First-principles data

Formula; Space group; Functional; Formation energy [eV per atom]
CdC4N2H14Cl4; P21/c; r²SCAN+D4; -0.53